DFT results

Task: estimate the r2SCAN, from the optical spectrum result for Al3 Cl1 Cu12 Mg1 S15 (R3m, no. 160).
Answer: Drude plasma energy ħω_p 2.34 eV

Task: estimate the r2SCAN, from the optical spectrum result for Li3 N6 O10 Y13 (R-3m, no. 166).
Answer: Drude plasma energy ħω_p 3.14 eV

Q: What does r2SCAN, from the optical spectrum give for Hf1 N4 Sc3 (Cmmm, no. 65) (wavelength: 633, thickness: 10)?
A: The Drude plasma energy ħω_p is 5.17 eV.

Q: What does r2SCAN, from the optical spectrum give for Ba2 N4 Th3 (P-3m1, no. 164)?
A: The Drude plasma energy ħω_p is 3.67 eV.

Task: estimate the r2SCAN, from the optical spectrum result for Al1 Ir1 O6 Sr2 (Fm-3m, no. 225).
Answer: Drude plasma energy ħω_p 2.14 eV

Q: What does r2SCAN, from the optical spectrum give for B6 Be12 Ge1 (P1, no. 1)?
A: The Drude plasma energy ħω_p is 5.20 eV.

Q: What does r2SCAN, from the optical spectrum give for LaY3NiTe4 (R3m)?
A: The Drude plasma energy ħω_p is 4.79 eV.

Task: estimate the r2SCAN, from the optical spectrum result for Sc2PdAu3 (P4mm).
Answer: Drude plasma energy ħω_p 4.34 eV